DFT results

Calculations on tetragonal Co2CuAl intermetallic (I4/mmm) with HISS (remark: doubtful: the cell isn't fully relaxed) yield a net magnetization of 0.97 μB per atom.
With LDA, we obtain for Al2SSe2 (Cc) (-1% biaxial strain in the (010) plane) a mean atomic volume of 22.5 Å^3/atom.
With LDA, we obtain for trigonal BaMg2SbBi (P3m1) a m_h* (harmonic average over directions) of 0.185 m_e, a modulus of rigidity (Hill average) of 25.79 GPa, a VRH-averaged elastic modulus E of 63.85 GPa, a single-crystal elastic constant C11 of 75.92 GPa and a single-crystal elastic constant C12 of 23.73 GPa.
With WC, we obtain for orthorhombic Al2B4N3P3 (C222) (remark: doubtful: it includes the strain energy of another functional's geometry) a formation energy from the elements of -0.45 eV atom⁻¹.
Calculations on tetragonal lutetium titanium indium carbide (LuTi2InC) (P4/mmm) (on the lattice of ScTi2InC) with r2SCAN yield an electronic density of states near the Fermi level (within about 0.2 eV) of 0.602 states/eV per atom.
Calculations on tetragonal strontium platinum selenide (Sr2PtSe) (P4/mmm) with HSE06 yield a calculated direct gap E_g,dir of 1.773 eV.
With r2SCAN+D3(BJ), we obtain for orthorhombic PNO2F6 (Cmmm) (at 2 GPa) (remark: without LO-TO splitting) a highest-frequency Γ mode without LO–TO splitting of 2461 cm⁻¹.
Calculations on Nb3GaC2 (P63/mmc) with rVV10 yield a mean atomic volume of 13.7 Å^3/atom.
Calculations on hexagonal barium gallium silicide (Ba2Ga3Si) (P6/mmm) with HSE06 yield a formation energy from the elements of -0.53 eV atom⁻¹.
Calculations on cubic platinum aluminum germanide (PtAlGe) (F-43m) (on the lattice of PtAlSn) with r2SCAN yield an electronic density of states near the Fermi level (within about 0.2 eV) of 0.352 states/eV per atom and an average v_F of 8.893 10⁵ m/s.
With r2SCAN+D3(BJ)-ATM, we obtain for Hf2PtS5Se (P3m1) (+1% uniaxial strain along [1-100]) a mean atomic volume of 21.9 Å^3/atom.
Calculations on trigonal BaSnSeO6 (P312) with r2SCAN+D3(BJ) (remark: without LO-TO splitting) yield a highest-frequency Γ mode without LO–TO splitting of 680 cm⁻¹.
Calculations on RhPdZnAl (P4mm) with r2SCAN (remark: without LO-TO splitting) yield a highest-frequency Γ mode without LO–TO splitting of 333 cm⁻¹.
With PET-OMat-S (machine-learned potential), we obtain for FeNi2Cu (P4/mmm) a single-crystal elastic constant C44 of 112.4 GPa, a Poisson's ratio from the Hill-averaged bulk and shear moduli of 0.302, a v_L (polycrystal) of 5.441 km/s, a speed of sound (shear waves, polycrystal) of 2.897 km/s and an elastic Debye temperature θ_D of 430.8 K.
Calculations on cubic lithium silver selenide (LiAgSe) (F-43m) with LDA (remark: without LO-TO splitting) yield a highest-frequency Γ mode without LO–TO splitting of 249 cm⁻¹.
Calculations on tetragonal HfNbRuZn intermetallic (I4/mmm) (+3.38% shear strain between [001] and [110]) with optB86b-vdW yield a calculated E_gap of 0.00 eV.
Calculations on rhombohedral SbInS3 (R3c) with MACE-MPA-0 (machine-learned potential) yield a frequency of the lowest Γ-point optical mode (negative values denote imaginary frequencies) of 36.07 cm⁻¹.
Calculations on tetragonal FePt2Ni intermetallic (P4/mmm) (-1.5% uniaxial strain along [001]) with OFR2 yield a net magnetization of 1.19 μB per atom.
With r2SCAN, we obtain for orthorhombic Be4ZrTi intermetallic (Immm) (+1% biaxial strain in the (001) plane) a frequency of the lowest Γ-point optical mode (negative values denote imaginary frequencies) of 82.46 cm⁻¹.
With HSE06, we obtain for monoclinic In3Al2SbTe6 (C2/m) an electronic density of states near the Fermi level (within about 0.4 eV) of 0.176 states/eV per atom and a ΔH_mix relative to InSbTe2 (R-3m) and InAlTe2 (R-3m) of 10.43 meV atom⁻¹.
Calculations on Na2ZnGeTe4 (I-4) with HSE06 yield a mean atomic volume of 34.1 Å^3/atom.
Calculations on hexagonal Ti2CSb (P63/mmc) with LDA yield an electronic density of states near the Fermi level (within about 0.2 eV) of 0.685 states/eV per atom.
Calculations on tetragonal calcium rhodium silicide (CaRhSi3) (I4mm) with rSCAN (remark: doubtful: it includes the strain energy of another functional's geometry) yield a formation energy from the elements of -0.62 eV atom⁻¹.
Calculations on hexagonal strontium zinc silicide (SrZnSi) (P63/mmc) with HISS yield a mean atomic volume of 23.9 Å^3/atom.